DFT results

compound & case & theory & remark & result \\
\hline
a-MoO$_{3}$ with 4.1 OH/nm² (Mo native oxide model) & tetrakis(dimethylamido)hafnium adsorbed on a full inhibitor layer of pyridine (bound by pyridine → C5H4N* + H*; 2.0 per nm²), slab cell with a surface area of 1.46 nm² & transition-state theory on optB88-vdW//r²SCAN+rVV10 & not checked against measurements; one patch of a glass that a learned potential made; with estimated vibrations & Arrhenius E$_{a}$ for molecular desorption at 250 °C 1.21 eV; log10 k$_{des}$ (k$_{des}$ in s⁻¹) for desorption of the intact molecule at 150 °C 4.7; log10 k$_{des}$ (k$_{des}$ in s⁻¹) for desorption of the intact molecule at 250 °C 7.5; log10 k$_{des}$ (k$_{des}$ in s⁻¹) for desorption of the intact molecule at 350 °C 9.3 \\
β-Si3N4(0001) with 6.0 OH and 6.0 NH per nm², carrying the product of O-H* + Ru(EtCp)(NC4H4) → O-Ru(EtCp)* + pyrrole & H2 adsorbed, slab cell with a surface area of 1.50 nm² & transition-state theory on rev-vdW-DF2//r²SCAN+rVV10 & not checked against measurements; the slab has a lower form & Arrhenius E$_{a}$ for molecular desorption at 250 °C 0.43 eV; log10 k$_{des}$ (k$_{des}$ in s⁻¹) for desorption of the intact molecule at 150 °C 10.1; log10 k$_{des}$ (k$_{des}$ in s⁻¹) for desorption of the intact molecule at 250 °C 11.1; log10 k$_{des}$ (k$_{des}$ in s⁻¹) for desorption of the intact molecule at 350 °C 11.8; log10 k$_{des}$ (k$_{des}$ in s⁻¹) for desorption of the intact molecule at 450 °C 12.2 \\
silicon (100)-(2×1) surface in which every dimer carries one NH$_{2}$ group and one hydrogen atom (NH$_{2}$ always on the same side of the row) & tetrakis(dimethylamido)hafnium adsorbed on a full inhibitor layer of butanethiol (bound by BuSH + NH2* → C4H9S* + NH3; 3.4 per nm²), less one molecule per cell,, slab cell with a surface area of 1.18 nm² & transition-state theory on rev-vdW-DF2//r²SCAN+rVV10 & not checked against measurements; with estimated vibrations & Arrhenius E$_{a}$ for molecular desorption at 250 °C 0.64 eV; log10 k$_{des}$ (k$_{des}$ in s⁻¹) for desorption of the intact molecule at 150 °C 11.4; log10 k$_{des}$ (k$_{des}$ in s⁻¹) for desorption of the intact molecule at 250 °C 12.9 \\
model ruthenium native oxide, disordered RuO$_{2}$ on Ru(0001), OH density 3.8 per nm² & HfCl4 adsorbed on a full inhibitor layer of pyridine (bound by pyridine → pyridine*; 1.9 per nm²), slab cell with a surface area of 1.57 nm² & transition-state theory on optB88-vdW//r²SCAN+rVV10 & not checked against measurements; its electronic state is in doubt; one patch of a glass that a learned potential made; the reference layer relaxed to a lower form; with estimated vibrations & Arrhenius E$_{a}$ for molecular desorption at 250 °C 2.69 eV; log10 k$_{des}$ (k$_{des}$ in s⁻¹) for desorption of the intact molecule at 150 °C -13.3; log10 k$_{des}$ (k$_{des}$ in s⁻¹) for desorption of the intact molecule at 250 °C -7.2; log10 k$_{des}$ (k$_{des}$ in s⁻¹) for desorption of the intact molecule at 350 °C -3.0 \\